compound  system  functional  remark  area-normalized count of contacts between N in the film and N in the electrode [per nm²]  minimum N–N contact distance across the film/electrode interface [Å]  mean N–N contact length across the film/electrode interface [Å]  density of atomic contacts across the interface between film-side Sc and electrode-side N [per nm²]  smallest interatomic separation between film-side Sc and electrode-side N [Å]  average length of interfacial contacts between Sc atoms of the film and N atoms of the electrode [Å]
short-circuited WN(0001)/Ga0.67Sc0.33N(0001)/WN(0001) capacitor with a wurtzite film and N-terminated electrodes  8 cation planes thick, ordered alloy with zigzag chains of the rarer cation, NiAs-type WN strained to fit the film, abrupt single-domain model, at the interface that the polarization points away from  r2SCAN+rVV10  not checked against measurements; an electrode reconstructed  7.0  1.42  1.42  3.5  2.16  2.16